| Formula | Symmetry | Theory | Result |
|---|---|---|---|
| BaRhIrSn2 | P4/nmm | DFT-r2SCAN | NN Rh–Sn separation 2.67 Å; NN Ir–Sn separation 2.70 Å; NN Ba–Rh separation 3.52 Å |
| Sn4 Y2 Zr3 | P2_1/c | DFT-r2SCAN | NN Zr–Sn separation 2.87 Å; NN Y–Sn separation 3.07 Å |
| As5 Cu6 Mg2 | I4/mmm | DFT-r2SCAN | NN Cu–As separation 2.44 Å; NN Mg–As separation 3.02 Å |
| F6 Hg2 Tl1 U1 | Fm-3m | r²SCAN+U | NN U–F separation 2.08 Å; NN Tl–F separation 2.83 Å; NN Hg–F separation 3.50 Å |
| NiCu2Al3 | P4/mmm | DFT-r2SCAN | NN Ni–Al separation 2.48 Å; NN Cu–Al separation 2.55 Å |
| Ga3 Nb5 | I4/mcm | DFT-r2SCAN | shortest Ga–Ga bond length 2.55 Å; NN Nb–Ga separation 2.65 Å |
| B4 Mg2 Rh5 | Fmmm | DFT-r2SCAN | NN Rh–B separation 2.07 Å; NN Mg–B separation 2.95 Å |
| Cs2 La1 Pr1 S4 | P2/m | r²SCAN+rVV10 | NN Pr–S separation 2.89 Å; NN La–S separation 2.91 Å; NN Cs–S separation 3.50 Å |
| Co1 Mn3 Sc2 | C2/m | DFT-r2SCAN | shortest Mn–Mn bond length 2.50 Å; NN Mn–Co separation 2.54 Å; NN Sc–Co separation 2.87 Å |
| Bi2 Ga1 In6 | C2/m | r²SCAN+rVV10 | shortest In–In bond length 3.07 Å; NN In–Bi separation 3.11 Å; NN In–Ga separation 3.13 Å |
| S | C2 | r²SCAN+rVV10 | shortest S–S bond length 2.06 Å |
| Sc2PdAu | P4/mmm | DFT-r2SCAN | NN Sc–Au separation 2.89 Å; NN Sc–Pd separation 2.89 Å |
| La4 N1 Sn2 | P2_1/m | DFT-r2SCAN | NN La–N separation 2.30 Å; NN La–Sn separation 3.21 Å |
| Ag1 Cr1 F6 Ni1 | P-31c | r²SCAN+U | NN Cr–F separation 1.92 Å; NN Ni–F separation 2.01 Å; NN Ag–F separation 2.45 Å |
| BaCuCrF7 | C2 | r²SCAN+U | NN Cu–F separation 1.84 Å; NN Cr–F separation 1.87 Å; NN Ba–F separation 2.67 Å |
| Ba1 Mg1 Sn6 | P4/mmm | DFT-r2SCAN | shortest Sn–Sn bond length 2.87 Å; NN Mg–Sn separation 3.19 Å; NN Ba–Sn separation 3.71 Å |
| Bi1 Pt2 Te2 | P6_3/mmc | r²SCAN+rVV10 | NN Pt–Te separation 2.69 Å; NN Bi–Pt separation 2.84 Å |
| Au3 La3 Sb4 | I-43d | r²SCAN+rVV10 | NN Au–Sb separation 2.84 Å; NN La–Au separation 3.11 Å |
| Bi1 Co1 O3 | Pnma | r²SCAN+U | NN Co–O separation 1.91 Å; NN Bi–O separation 2.23 Å |
| Na3Li2TlI6 | C2/m | r²SCAN+rVV10 | NN Li–I separation 2.96 Å; NN Na–I separation 3.07 Å; NN Tl–I separation 3.35 Å |
| Co1 N1 Pt1 | R-3m | DFT-r2SCAN | shortest N–N bond length 1.35 Å; NN Co–N separation 1.84 Å; NN Co–Pt separation 2.66 Å |
| Pt4 Zn3 Zr1 | Pmma | DFT-r2SCAN | NN Pt–Zn separation 2.70 Å; NN Zr–Pt separation 2.77 Å |
| Cs2B4O5(OH)4·H2O | P-1 | DFT-r2SCAN | NN H–O separation 0.97 Å; NN B–O separation 1.36 Å; NN Cs–O separation 3.00 Å |
| Cs3Pr2YSe6 | C2/m | r²SCAN+rVV10 | NN Y–Se separation 2.90 Å; NN Pr–Se separation 2.99 Å; NN Cs–Se separation 3.56 Å |
| BaCaMnF7 | P21/c | r²SCAN+U | NN Mn–F separation 1.83 Å; NN Ca–F separation 2.20 Å; NN Ba–F separation 2.59 Å |
| Ag2 Cu1 In1 S4 | I-4 | DFT-r2SCAN | NN Cu–S separation 2.25 Å; NN In–S separation 2.48 Å; NN Ag–S separation 2.49 Å |
| Ba1 Cs1 O4 P1 | P2_1/m | DFT-r2SCAN | NN P–O separation 1.54 Å; NN Ba–O separation 2.70 Å; NN Cs–O separation 3.05 Å |
| Ca2 Cu2 Y1 | P4/mbm | DFT-r2SCAN | shortest Cu–Cu bond length 2.44 Å; NN Y–Cu separation 2.99 Å; NN Ca–Cu separation 3.13 Å |
| La1 Pt8 Y3 | P3m1 | DFT-r2SCAN | shortest Pt–Pt bond length 2.69 Å; NN Y–Pt separation 3.13 Å; NN La–Pt separation 3.19 Å |
| B1 Ba1 Pd4 | P6/mmm | DFT-r2SCAN | NN Pd–B separation 2.19 Å; shortest Pd–Pd bond length 2.82 Å; NN Ba–Pd separation 3.18 Å |
| La3Pt4Ge2 | C2/m | DFT-r2SCAN | NN Pt–Ge separation 2.45 Å; NN La–Pt separation 3.17 Å |
| Cu2 Ga8 Ni1 | C2/m | DFT-r2SCAN | NN Ni–Ga separation 2.40 Å; NN Cu–Ga separation 2.52 Å |